{"formula": "NiAs-type IrSn", "xc": "GGA-PBE", "formation energy [eV/atom]": -0.20}
{"formula": "ScMn2Co3", "sg": "#166", "xc": "r2SCAN meta-GGA", "formation energy [eV/atom]": 0.01}
{"formula": "Sr2GaOsO6", "sg": "P4/mmm", "xc": "r2SCAN meta-GGA", "formation energy [eV/atom]": -2.27}
{"formula": "Sc2MgHf6", "sg": "#12", "xc": "r2SCAN meta-GGA", "formation energy [eV/atom]": 0.03}